A surface Mo atom (bonded to 10 Mo, and to C and Ru of the adsorbate; 0.1 Å above the adsorbate-free surface's top heavy atom; one of 2 alike) beside the adsorbed product of the step Ru(dmbd)(CO)3 → Ru(dmbd)(CO)2* + CO* (dmbd = 2,3-dimethylbutadiene) on bare (110)-oriented molybdenum surface (coverage 0.89 per nm²) was studied in PBEsol ΔSCF on r2SCAN+rVV10 geometries (remark: its lab check passed, but had no case like this; the product may have lower forms), where its core-level Mo 3d5/2 binding energy (from the Fermi level, calibrated to one measured line) equals 227.87 eV and its core-level Mo 3d5/2 binding-energy shift (relative to the substrate's own line) equals -0.03 eV.